Calculated properties

Formula, Space group, Case, Theory, Remark, Result
bare monoclinic HfO2(001), -, "Cl atom (bonded to Si; one of 2 alike) of intact adsorbed SiCl4, coverage 0.95 per nm²", r²SCAN on r²SCAN+rVV10 geometries, "the surface is metastable, as it has a lower form; at best metastable, as a reacted form is lower", "initial-state Bader charge of Cl (no core hole) -0.74 e; QTAIM charge of Cl in the presence of the core hole, including the hole's charge 0.02 e; number of electrons gained by the adsorbate on core-hole formation from Bader analysis, which overestimates the charge transfer 0.18"
amorphous InGaZnO4 with 6.9 OH/nm², -, "band of the Zr-O stretch of O bonded to two Zn and Zr (one mode per cell) at the reacting site before the step O-ZrCl3* + H2O → O-ZrCl2(OH)* + HCl (earlier: ZrCl4 binds at O-H and loses Cl as HCl), 1.2 nm² cell", PBEsol, "not checked against measurements; one small patch, and a learned potential made the glass; other bonds also changed, which the equation doesn't show; rough, from few k-points", in-plane IR intensity per cell (x + y) 37 km/mol
Ir(C2H4)2(acac) adsorbed on Ir(111) precovered with 2.5 acac per nm², -, "1.61 nm² cell, acac: acetylacetonate", r²SCAN+rVV10//rev-vdW-DF2, the same calculation in rev-vdW-DF2 missed its lab check on clean surfaces, "adsorption energy, with more negative values meaning stronger binding -1.09 eV"
unsupported (101) slab of rutile GeO2 (space group P42/mnm) containing 6 cation layers, -, "2×1 cell, with 2 × (O replaced by NH) on each face per 46 Å² cell", r²SCAN on r²SCAN+rVV10 geometries, not checked against measurements, "surface formation energy (mean of both faces, relative to the crystal and free NH3 and H2O at 0 K) 1.64 J/m²; energy with respect to rutile-structured (P42/mnm) bulk and isolated gas-phase NH3 and H2O at 0 K 395.4 meV per cation; formation energy per NH replacing one O of the pristine slab, using NH3 and producing H2O (negative if favorable) -0.218 eV"
monoclinic Ga2O3, -, "N_O–Vac_Ga complex, on the Ga site with 4 O neighbours at a mean 1.84 Å and the O site with 3 Ga neighbours at a mean 1.91 Å, net spin 1 μB at charge +3 and 0 μB at charge +2, in a metastable form at charge +2", HISS, one charge is never the lowest (negative U); the same atoms are lower as another defect; it has rearranged away from the named sites; such values missed their lab check, "vertical luminescence energy for conduction-band electron capture, initial defect charge +3 0.64 eV; E_opt (vertical), electron photoionization to the conduction band from charge +2 4.85 eV"
diamond-cubic Ge, Fd-3m, "W on Ge's site, at the measured lattice, charge 0, spin 1, about Td symmetry, nucleus: W with 4 Ge at 2.48 Å, part of the defect and with the most spin", PBEsol on HSE06 geometries, "transition-metal guests' couplings missed their lab check; the orbital term is left out, and may be large; the isotropic part lacks core polarization", anisotropic ¹⁸³W hyperfine coupling constant b (A∥ = a + 2b) 0.00 MHz
Q³ α-cristobalite SiO2(101) surface (4.9 SiOH nm⁻²), -, "band of the C-C stretch of CH bonded to two C and Hf (the lower in wavenumber of 2 such; one mode per cell) at the reacting site after the step O-H* + Hf(MeCp)2Me(OMe) → O-Hf(MeCp)Me(OMe)* + MeCpH, 1.6 nm² cell", PBEsol, such values missed their lab check in r2SCAN+rVV10; the product may have lower forms, harmonic frequency 1360 cm-1
P at the coincidence interface of Rh(111) with bcc Ta(110), -, "one solute atom per 0.75 nm², matched at 6:5 surface cells, rotated by 19.5°, Ta strained by -0.4% and -2.4%", RPBE, "not checked against measurements; an idealized interface, with no sites tried inside the Ta", "minimum segregation energy over all sites, relative to a substitutional site in bulk Rh (negative if bound) -0.84 eV"
"decomposition of SiH2I2* to SiHI2* + H* on Ru/Si-terminated RuSi(110) in the CsCl structure type, preloaded with 5.1 I/nm²", -, 0.97 nm² cell, harmonic transition-state theory on optB88-vdW//rev-vdW-DF2, the same calculation in rev-vdW-DF2 missed its lab check on clean surfaces' barriers, "log10 k_fwd (s⁻¹) at 200 °C 5.5; log10 k_fwd (s⁻¹) at 300 °C 6.8; log10 k_fwd (s⁻¹) at 400 °C 7.7; base-10 logarithm of the reaction probability per incident gas molecule at 300 °C, if not blocked by the layer -5.7"
Sb2Te3, R-3m, "tetradymite structure, in shear on (0001) along [2-1-10], other stresses relaxed", r²SCAN+rVV10, -, shear-induced dilatation at 1.4% shear strain 0.0 %; shear-induced dilatation at 2.4% shear strain 0.2 %; shear-induced dilatation at 3% shear strain 0.3 %; shear-induced dilatation at 3.5% shear strain 0.3 %; shear-induced dilatation at 4.4% shear strain 0.6 %; shear-induced dilatation at 5.2% shear strain 0.9 %
amorphous In-Ga-Zn-O (In:Ga:Zn = 1:3:6), -, "O atom (bonded to 1 Ga and 3 Zn; 3.45 Å from the defect) at an O vacancy (charge 0; the missing O was bonded to 4 Zn; nearest metals Zn at 1.6 Å, Zn at 1.8 Å, Zn at 1.8 Å, Zn at 2.9 Å and Zn at 3.1 Å)", r²SCAN, not checked against measurements; a learned potential made the glass; with the core hole its sign may differ, "O 1s binding energy shift without final-state effects, relative to the O average in the defect-free film 0.36 eV; initial-state O 1s core-level shift (CLS) from the same atom's binding energy in the pristine structure -0.01 eV"
SiI3* → SiI2* + I* on the Ni-terminated δ-Ni2Si(100) surface (b < a < c setting) with 13.4 Si/nm² preadsorbed, -, 1.05 nm² cell, harmonic transition-state theory on optB88-vdW//rev-vdW-DF2, the same calculation in rev-vdW-DF2 missed its lab check on clean surfaces' barriers; the surface itself rearranges, "log10 k_fwd (s⁻¹) at 200 °C 7.7; log10 k_fwd (s⁻¹) at 300 °C 8.6; log10 k_fwd (s⁻¹) at 400 °C 9.2; log10 of the reverse rate constant in s⁻¹ at 300 °C, per site at unit coverages 4.7"
bare Cu2O(111) surface, -, "Si atom (in C3H7Cl2Si; bonded to C and 2 Cl, and to O of the surface) of reacted Si(nPr)Cl3 (split into C3H7Cl2Si (on Cu and O) and Cl (on Cu)), coverage 0.81 per nm²", r²SCAN ΔSCF on r²SCAN+rVV10 geometries, "not checked against measurements; another termination may be more stable; the surface is metastable, as it has a lower form; includes a rearrangement of the slab; other products may be lower", initial-state part of the Si 2p3/2 shift (relative to Si bonded to C and 3 Cl in gaseous Si(nPr)Cl3) 0.58 eV
aqueous oxidation of the Si-H bond of SiH(CH3)2-H (a cluster model of hydrogen-rich SiC or SiCO) by H2O2, -, "3 further explicit waters, etchant at 1 mol/L, one-step oxidation", ωB97M-V/SMD//B3LYP-D4, this method missed its lab check, "ΔE‡_elec(gas) contribution to ΔG‡ (25 °C) 78.5 kJ/mol; continuum solvation contribution to the Gibbs energy of activation at 25 °C 25.2 kJ/mol; zero-point energy contribution to the Gibbs free energy of activation at 25 °C -2.1 kJ/mol; thermal enthalpy contribution to the Gibbs free energy of activation at 25 °C 0.7 kJ/mol; entropic component of the activation free energy (−TΔS, 25 °C) 45.6 kJ/mol"
"4-atom Sn cluster on H-covered Si(100)-(2×1), each dimer atom bearing one H", -, "lowest form found, unreacted with the surface", rev-vdW-DF2, the same calculation in r2SCAN+rVV10 missed its lab check; rests on an intact structure that is metastable against reacting with the surface, "E_frag (2 + 2 atoms, fragments adsorbed) 1.94 eV"
In-Zn-O in the amorphous phase (In:Zn at. ratio 2:1), -, "In atom (bonded to 6 O; 3.71 Å from the defect) at an O vacancy holding one H (charge -1; as H on metal; the missing O was bonded to 2 In and 1 Zn; nearest metals In at 1.4 Å, In at 2.0 Å, Zn at 3.1 Å, Zn at 3.2 Å and In at 3.7 Å)", r²SCAN, "such values missed their lab check, which had only other elements; a learned potential made the glass; metals trap two of the electrons, and in HSE06 such forms are almost never as stable as charge +1; includes a lasting rearrangement of the glass", indium-115 quadrupolar coupling C_Q 204 MHz; electric-field-gradient (EFG) asymmetry η 0.17
reaction HCl + SnF3(OSi(OH)3) → Si(OH)4 + SnF3Cl in aqueous solution, -, "undissociated molecules at 1 mol/L in pure water, no explicit solvent", PBE0-D3(BJ)/SMD//B3LYP-D4, checked against only a few measurements, Gibbs free energy of reaction at 25 °C -57.4 kJ/mol
sinoite (N2OSi2), -, "Fe_Si defect, net spin 3 μB at charge +1 and 4 μB at charge 0", HISS, the spin is unsure; such values missed their lab check, "vertical luminescence energy for conduction-band electron capture, initial defect charge +1 5.81 eV; vertical photoionization energy for hole emission from charge state +1 1.62 eV"
amorphous In-Ga-Zn-O (In:Ga:Zn = 1:4:1), -, "O atom (bonded to 3 Ga and 1 Zn; 2.61 Å from the defect) at an O vacancy (charge 0; the missing O was bonded to 2 Ga and 1 Zn; nearest metals Ga at 1.6 Å, Zn at 1.7 Å, Ga at 2.2 Å, Ga at 2.6 Å and In at 3.3 Å)", r²SCAN, not checked against measurements; a learned potential made the glass; with the core hole its sign may differ, "O 1s binding energy shift without final-state effects, relative to the O average in the defect-free film 0.08 eV; initial-state O 1s core-level shift (CLS) from the same atom's binding energy in the pristine structure 0.19 eV"
orthorhombic IrSi, Pnma, "sodium impurity atoms dissolved, rich limits set by the pure elements or spontaneous vacancies, ignoring other compounds", optB86b-vdW on r²SCAN geometries, the same calculation in r2SCAN missed its lab check; may not be converged with the cell's size; this route is in doubt, "equilibrium activation energy for diffusion by the Si vacancy mechanism, relative to its most stable site (Ir-rich limit) 3.07 eV; equilibrium activation energy for diffusion by the Si vacancy mechanism, relative to its most stable site (Si-rich limit) 6.96 eV"
near-interface V_Ga for SiO2 on polar-face Al0.25Ga0.75N, -, "0.8 Å into the Al0.25Ga0.75N from interface 1, the metal face, (0001), of Al0.25Ga0.75N against SiO2, at a site bonded to 3 N + 1 O", HSE06, one site in one model, "total spin moment in charge state -1 0.00 μB; shortest interatomic distance across the vacant site, O-N, for charge state q = -1 1.48 Å"
near-interfacial V_O in Si0.5Ge0.5(001)/SiO2/HfO2 (Si0.5Ge0.5 pseudomorphic to Si), -, "0.7 Å into the amorphous SiO2 from interface 1, the upper (001) face of Si0.5Ge0.5 against SiO2, total charge 0, reaction: Si-Si + H2O → Si-OH + H-Si", RPBE, one path at one site in one model; not checked against measurements, "initial-state energy, E_IS, with the lone neutral site and H2O in the gas phase as the energy zero 0.45 eV; apparent reaction barrier measured from the isolated neutral site and gaseous H2O 1.16 eV; E_FS relative to neutral site + H2O(g) -0.72 eV"
the reactant complex of the gas-phase protolysis Ru(Me-amd)2(CO)2 + CH3CH(CH3)OH → Ru(CH3CH(CH3)O)(Me-amd)(CO)2 + HMe-amd, -, "singlet; HMe-amd: N,N'-dimethylacetamidine, Me-amd: N,N'-dimethylacetamidinate", ωB97X-D3(BJ), -, H–N distance (bond formed in the reaction) 2.14 Å; Mayer bond order of the new H–N bond made by the reaction 0.00
rearranged bare (0001)-oriented beta-Si3N4 surface after adsorbing 5.3 × 10¹⁴ Cl atoms/cm², -, 1.50 nm² cell, r²SCAN+rVV10, "a rebuilt layer, which a real surface needn't reach; from a provisional projection", "avg. ICOHP (Si–N back bonds, intact), before modification, surface Si binding 1 added Cl -8.51 eV; mean ICOHP of remaining silicon–nitrogen back bonds after the modification at surface Si attached to 1 added Cl -7.84 eV"
bare GaAs(110), -, "F atom (bonded to C; 3.6 Å above the adsorbate-free surface's top heavy atom; one of 3 alike) of intact adsorbed hexafluoroacetylacetone (enol), coverage 0.74 per nm²", HSE06 ΔSCF on r²SCAN+rVV10 geometries, "its lab check passed, but had no case like this", "F 1s binding energy (referenced to the vacuum level of the adsorbate-free surface, calibrated to one measured line) 692.27 eV"
activated complex in the gas-phase protolytic reaction Al(CH3)2Cl + CH3C(O)OH → Al(CH3C(O)O)(CH3)Cl + CH4, -, singlet path, ωB97X-D3(BJ), -, magnitude of the imaginary vibrational frequency 1143 cm-1; net Hirshfeld charge on the first reactant moiety -0.06 e
polar orthorhombic (Pca21) HfO2 with La on 6.25% of the cation sites and Nb on 6.25% of the cation sites, -, "(001) film at +2% biaxial strain, one quasi-random Hf28La2Nb2O64 cell, uniform polarization reversal through the tetragonal structure", r²SCAN+rVV10, not checked against measurements; the tetragonal structure is distorted, end-point energy difference of the switching path (final minus initial) at fixed dopant arrangement -5.5 meV per formula unit; P_s along c (ΔP/2) 43.4 μC cm⁻²
unsupported (101) nanosheet comprising 6 cationic layers of t-HfO2 (P42/nmc), -, "indexed on a 3.6 × 3.6 × 5.2 Å cell, with 2 H2O taken up on each face, doped with 2 La for Hf and 1 O vacancy per 45 Å² cell, dopants in the outermost cation layer at the face with the lower vacuum level before doping", one-shot HSE06 on r²SCAN+rVV10 orbitals and geometries, not checked against measurements; includes the doped film's leaving its phase; includes a lasting rearrangement of the host; sensitive to the arrangement of H; the k-mesh can miss a band edge, "ionization potential, face with the higher vacuum level before doping 7.72 eV; IE at the face with the lower vacuum level in the undoped film 5.25 eV; electron affinity of the surface that had the higher vacuum level before doping 3.05 eV; electron affinity at the face with the lower vacuum level before doping 0.58 eV; calculated bandgap energy (counting any surface states) 4.67 eV"
bixbyite In2O3, -, "C_O defect, charge +3, spin 1/2, about C1 symmetry, nucleus: In with 6 O at 2.13 to 2.20 Å, 6.4 Å from the atom with the most spin", PBEsol on HSE06 geometries, this charge is never the stable one; the isotropic part lacks core polarization, ¹¹⁵In isotropic hyperfine constant 112 MHz; ¹¹⁵In anisotropic HF coupling A_aniso (A∥ = A_iso + 2A_aniso) 1.70 MHz
rutile O2Sn, -, "In_Sn–Sb_Sn complex, charge +1, spin 1/2, about Cs symmetry, nucleus: Sn with 6 O at 2.04 to 2.12 Å, 4.88 Å from the atom with the most spin, mean of 2 alike", r²SCAN on HSE06 geometries, the isotropic part lacks core polarization, isotropic ¹¹⁹Sn hyperfine coupling constant A_iso 23.8 MHz; ¹¹⁹Sn dipolar hyperfine coupling T (A∥ = a_iso + 2T) -0.36 MHz
3C-SiC, F-43m, "Pb on C's site, charge +3, 3 unpaired electrons", PBEsol, "its small supercell probably lowers the symmetry; from a small supercell, whose images affect the defect strongly", Pb-Si bond length (4 nearest Si atoms) 2.41 Å; force constant k of the Pb–Si stretch (4 nearest Si atoms) 11.7 eV/Å²
"elementary step cyclo[CH(SiI2)CHCHCHCH]* → cyclo[CH(SiI)CHCHCHCH]* + I* on Si-terminated HfSi (210), axes b < c < a", -, -, rev-vdW-DF2, -, "I–Si distance in the transition state, breaking bond 3.18 Å; magnitude of the imaginary frequency at the transition state in the rigid-slab approximation 57 cm-1; net Bader charge on the adsorbate in the activated complex -0.92 e; zero-point energy correction to the forward activation energy 0.00 eV"